{"formula": "amorphous indium gallium zinc oxide with an atomic ratio of In:Ga:Zn = 1:3:2", "case": "O atom (neighbours Ga at 1.84 Å (which has 4 O), Ga at 1.86 Å (4 O), In at 2.24 Å (5 O); 2.74 Å from the defect) at an O vacancy holding one H (charge +1; as H on metal; the missing O was bonded to 2 In and 1 Ga; nearest metals In at 1.9 Å, In at 2.1 Å, Ga at 2.8 Å, Zn at 3.3 Å and Ga at 3.4 Å)", "xc": "r²SCAN", "remark": "not checked against measurements; a learned potential made the glass; without the cell's charged background, about 0.2 eV higher per unit of positive charge; with the core hole its sign may differ", "O 1s binding energy shift in the initial-state approximation, relative to the O mean in the pristine film [eV]": 0.43, "initial-state chemical shift of the O 1s XPS binding energy from the same atom's defect-free value [eV]": 0.43}